1. Ca3GeS (Imma): HSE06 theoretical minimum direct energy gap 1.118 eV